First-principles data

crystal & space group & method & shear modulus (VRH average) [GPa] & Hill-averaged Young's modulus [GPa] & single-crystal elastic constant C11 [GPa] & single-crystal elastic constant C12 [GPa] & single-crystal elastic constant C13 [GPa] & single-crystal elastic constant C33 [GPa] \\
\hline
rhombohedral In2Sc3N5 & R-3m, #166 & PET-OMAD-S (machine-learned potential) & 110.4 & 277.4 & 374.5 & 116.2 & 97.52 & 341.6 \\